First-principles data

BiAuTe2 (R-3m, #166) (at the lattice parameters of InBiTe2) was studied in AM05, where its density of states within about 0.2 eV of the Fermi energy equals 0.477 states/eV per atom and its mean magnitude of the group velocity on the Fermi surface equals 6.282 10⁵ m/s.
Within rMGGAC, Ga4CuAg (P4/mmm, #123) is found to have a density of states within about 0.2 eV of the Fermi energy of 0.282 states/eV per atom.
Within DFT-r2SCAN, AgZrHf2 (P4/mmm, #123) is found to have a density of states within about 0.2 eV of the Fermi energy of 0.750 states/eV per atom, a mean magnitude of the group velocity on the Fermi surface of 3.017 10⁵ m/s, a direction-averaged Drude plasma frequency of 3.227 eV, a free-carrier plasma energy in the ab plane of 3.429 eV, a Drude plasma energy ħω_p along the c axis of 2.777 eV and a direction-averaged ρλ of 17.93 10⁻¹⁶ Ω m².
Within DFT-PBEsol, SnGe (P-3m1, #164) is found to have a density of states within about 0.2 eV of the Fermi energy of 0.242 states/eV per atom and a mean magnitude of the group velocity on the Fermi surface of 4.485 10⁵ m/s.
Within rev-vdW-DF2, Pb2GeSi7 (Imm2, #44) (at the lattice parameters of Sn2GeSi7) is found to have a density of states within about 0.2 eV of the Fermi energy of 0.063 states/eV per atom.
Hg5Se3Te2 (C2/m, #12) was studied in r2SCAN+SOC, where its density of states within about 0.2 eV of the Fermi energy equals 0.389 states/eV per atom.
Within DFT (LDA), Pb4GeSn3 (Cmm2) (+3.6% uniaxial strain along [001]) is found to have a density of states within about 0.2 eV of the Fermi energy of 0.199 states/eV per atom, a strain energy Es of 4.186 meV/atom and a uniaxial stress (tension positive) of 1.031 GPa.
Within TM, molybdenum phosphide (MoP) (Cmcm, #63) (at the lattice parameters of CrP) is found to have a density of states within about 0.2 eV of the Fermi energy of 0.472 states/eV per atom and a mean magnitude of the group velocity on the Fermi surface of 5.968 10⁵ m/s.
Within SG4, RuTiHfN3 (I4mm, #107) (at the lattice parameters of HfTiNbN3) is found to have a density of states within about 0.2 eV of the Fermi energy of 0.404 states/eV per atom.
Within DFT-HSE06, Ti2NbC2 (C2/c) is found to have a density of states within about 0.2 eV of the Fermi energy of 0.361 states/eV per atom.
Within SG4, Ta4CoSi (I422) (+1.6% uniaxial strain along [110]) is found to have a density of states within about 0.2 eV of the Fermi energy of 0.911 states/eV per atom, a strain energy Es of 3.778 meV/atom and a uniaxial stress (tension positive) of 4.790 GPa.
Ta2NbGe2 (P4/mbm) was studied in DFT-r2SCAN, where its density of states within about 0.2 eV of the Fermi energy equals 0.512 states/eV per atom, its Voigt–Reuss–Hill shear modulus equals 94.22 GPa, its aggregate Young's modulus Y (VRH) equals 244.0 GPa, its C11 equals 292.1 GPa, its C12 equals 163.8 GPa and its C13 equals 146.3 GPa.
4H hexagonal silver (under uniaxial strain of +2.4% in the [11-20] direction, other dimensions fixed) was studied in r2SCAN+D3(BJ), where its density of states within about 0.2 eV of the Fermi energy equals 0.265 states/eV per atom, its mean magnitude of the group velocity on the Fermi surface equals 14.17 10⁵ m/s, its strain energy Es equals 4.735 meV/atom and its uniaxial stress (tension positive) equals 3.550 GPa.
AlMo (P4/mmm, #123) was studied in DFT (LDA), where its density of states within about 0.2 eV of the Fermi energy equals 0.678 states/eV per atom and its mean magnitude of the group velocity on the Fermi surface equals 6.747 10⁵ m/s.
Within DFT-PBEsol, In4SSe (C2/m, #12) is found to have a density of states within about 0.2 eV of the Fermi energy of 0.314 states/eV per atom.
ZnV6Sb (Pm-3, #200) was studied in DFT-HSE06, where its density of states within about 0.2 eV of the Fermi energy equals 1.078 states/eV per atom.